Computed values

Within r2SCAN+rVV10//rev-vdW-DF2, the dissociation of adsorbed CH<sub>2</sub>C to adsorbed CH<sub>2</sub> and C on the Ru/Si termination of CsCl-type RuSi(110) (remark: the same calculation in rev-vdW-DF2 missed its lab check) is found to have a barrier height from the adsorbed reactant to the transition state of 2.28 eV. Within rev-vdW-DF2, the reaction CH3NCH2* → CH3N* + CH2* on Ni/Si-terminated NiSi(111) (remark: this method missed its lab check) is found to have a barrier height from the adsorbed reactant to the transition state of 1.20 eV and an apparent activation barrier, referenced to the gas-phase reactant of -1.23 eV. scission of AlFI<sub>2</sub>* into AlI<sub>2</sub>* and F* on γ-TiAl(110) terminated by Al was studied in RPBE//rev-vdW-DF2, where its barrier height from the adsorbed reactant to the transition state equals 0.47 eV and its apparent activation barrier, referenced to the gas-phase reactant equals -1.05 eV. Within RPBE//rev-vdW-DF2, the reaction AlHI2* → AlHI* + I* on Al/Co-terminated CoAl(110) (remark: an adsorbate has partly split; the barrier may be too low, as DFT didn't follow the whole path) is found to have a barrier height from the adsorbed reactant to the transition state of 0.18 eV. Within rev-vdW-DF2, the reaction SiClCH3* → CH3* + SiCl* on Mo(110) (remark: this method missed its lab check) is found to have a barrier height from the adsorbed reactant to the transition state of 0.35 eV. the surface reaction CHCHCHCHCCHC_ads → CHCCHCHCCHC_ads + H_ads on single-crystal Ru(10-11) was studied in r2SCAN+rVV10//rev-vdW-DF2 (remark: the same calculation in rev-vdW-DF2 missed its lab check; close to its periodic image, so may depend on the cell's size), where its barrier height from the adsorbed reactant to the transition state equals 0.29 eV. Within rev-vdW-DF2, the reaction C2H6* → 2 CH3* on Rh(211) (remark: this method missed its lab check) is found to have a barrier height from the adsorbed reactant to the transition state of 1.43 eV and an apparent activation barrier, referenced to the gas-phase reactant of 1.04 eV. Within optB88-vdW//rev-vdW-DF2, CH<sub>3</sub>CCH* → CH<sub>3</sub>CC* + H* on the Si-terminated tetragonal MoSi<sub>2</sub>(112) surface (remark: the same calculation in rev-vdW-DF2 missed its lab check) is found to have a barrier height from the adsorbed reactant to the transition state of 0.99 eV and an apparent activation barrier, referenced to the gas-phase reactant of -1.13 eV. the reaction Ir(acac)2* → Ir(CH3C(O)CHC(CH2)O)(acac)* + H* on Al/Ir-terminated IrAl(110) (acac: acetylacetonate) was studied in optB88-vdW//rev-vdW-DF2 (remark: the same calculation in rev-vdW-DF2 missed its lab check), where its barrier height from the adsorbed reactant to the transition state equals 0.44 eV. Within r2SCAN+rVV10//rev-vdW-DF2, Al(N(CH<sub>3</sub>)<sub>2</sub>)(CH<sub>3</sub>)<sub>2</sub>* → Al(CH<sub>3</sub>)<sub>2</sub>* + N(CH<sub>3</sub>)<sub>2</sub>* on the Al-terminated Al<sub>3</sub>Ta(110) surface (remark: the same calculation in rev-vdW-DF2 missed its lab check) is found to have a barrier height from the adsorbed reactant to the transition state of 0.91 eV and an apparent activation barrier, referenced to the gas-phase reactant of -1.29 eV. the surface reaction CO<sub>2</sub>_ads → CO_ads + O_ads on single-crystal Ir(211) was studied in rev-vdW-DF2 (remark: this method missed its lab check), where its barrier height from the adsorbed reactant to the transition state equals 0.40 eV and its apparent activation barrier, referenced to the gas-phase reactant equals -0.23 eV. Within optB88-vdW//rev-vdW-DF2, CH<sub>2</sub>NH* dissociation into CH<sub>2</sub>* and NH* on the Co/Si-terminated CoSi(100) surface (remark: the same calculation in rev-vdW-DF2 missed its lab check) is found to have a barrier height from the adsorbed reactant to the transition state of 1.38 eV and an apparent activation barrier, referenced to the gas-phase reactant of -0.54 eV. Within rev-vdW-DF2, the splitting of adsorbed CH into C and H adatoms on N/Ti-terminated TiN(100) (remark: this method missed its lab check) is found to have a barrier height from the adsorbed reactant to the transition state of 1.47 eV. Within r2SCAN+rVV10//rev-vdW-DF2, *AlBr<sub>2</sub>Cl → *AlBr<sub>2</sub> + *Cl on Al<sub>3</sub>Ti(110) (Al-terminated) (remark: the same calculation in rev-vdW-DF2 missed its lab check) is found to have a barrier height from the adsorbed reactant to the transition state of 0.23 eV and an apparent activation barrier, referenced to the gas-phase reactant of -2.00 eV. Within r2SCAN+rVV10//rev-vdW-DF2, the reaction Cu(hfac)(vtms)* → Cu(CF3C(O)CC(CF3)O)(vtms)* + H* on Al-terminated θ-CuAl2(001) (hfac: hexafluoroacetylacetonate, vtms: vinyltrimethylsilane, SiC5H12) (remark: the same calculation in rev-vdW-DF2 missed its lab check; it probably has a faster way to split) is found to have a barrier height from the adsorbed reactant to the transition state of 1.69 eV and an apparent activation barrier, referenced to the gas-phase reactant of -1.86 eV. *CH<sub>2</sub>CC → *CHCC + *H on RuAl(100) (Al-terminated) was studied in optB88-vdW//rev-vdW-DF2 (remark: the same calculation in rev-vdW-DF2 missed its lab check), where its barrier height from the adsorbed reactant to the transition state equals 1.41 eV. Within r2SCAN+rVV10//rev-vdW-DF2, the surface reaction OC(O)C(O)O_ads → OC(O)CO_ads + O_ads on single-crystal Cu(111) (remark: the same calculation in rev-vdW-DF2 missed its lab check) is found to have a barrier height from the adsorbed reactant to the transition state of 1.27 eV. Within r2SCAN+rVV10//rev-vdW-DF2, the reaction CH3CCHC* → CH2CCHC* + H* on Co/Si-terminated CoSi2(110) (remark: the same calculation in rev-vdW-DF2 missed its lab check) is found to have a barrier height from the adsorbed reactant to the transition state of 0.39 eV. *SiHCH3 → *SiCH3 + *H on NiSi2(111) (Si-terminated) was studied in r2SCAN+rVV10//rev-vdW-DF2 (remark: the same calculation in rev-vdW-DF2 missed its lab check), where its barrier height from the adsorbed reactant to the transition state equals 0.44 eV. Within r2SCAN+rVV10//rev-vdW-DF2, the reaction Co(tmeda)* → Co* + tmeda* on Co(0001) (tmeda: tetramethylethylenediamine) (remark: the same calculation in rev-vdW-DF2 missed its lab check) is found to have a barrier height from the adsorbed reactant to the transition state of 1.62 eV. Within rev-vdW-DF2, Ta(NH<sub>2</sub>)F<sub>5</sub>* → TaF<sub>5</sub>* + NH<sub>2</sub>* on the N-terminated ε-TaN(10-11) surface (remark: this method missed its lab check; a bond is so stretched that an adsorbate may be little more than its pieces; the barrier may be far too high, as the path may not begin at the reactant's lowest pose) is found to have a barrier height from the adsorbed reactant to the transition state of 1.01 eV. Within rev-vdW-DF2, the reaction SiH3Br* → SiH3* + Br* on Si-terminated Mo3Si(110) (remark: this method missed its lab check; it probably has a faster way to split) is found to have a barrier height from the adsorbed reactant to the transition state of 0.13 eV and an apparent activation barrier, referenced to the gas-phase reactant of -1.51 eV. Within optB88-vdW//rev-vdW-DF2, the reaction Al(CH2CHCH2)I* → Al(CH2CHCH2)* + I* on Al/Rh-terminated RhAl(110) (remark: the same calculation in rev-vdW-DF2 missed its lab check; DFT didn't follow the whole path) is found to have a barrier height from the adsorbed reactant to the transition state of 0.08 eV. H atom transfer from adsorbed CH<sub>3</sub>CH<sub>2</sub>CH<sub>2</sub>CH<sub>3</sub> to the Si-terminated C54-TiSi<sub>2</sub>(111) surface, leaving CH<sub>3</sub>CH<sub>2</sub>CH<sub>2</sub>CH<sub>2</sub>* was studied in optB88-vdW//rev-vdW-DF2 (remark: the same calculation in rev-vdW-DF2 missed its lab check), where its barrier height from the adsorbed reactant to the transition state equals 1.52 eV and its apparent activation barrier, referenced to the gas-phase reactant equals 1.06 eV.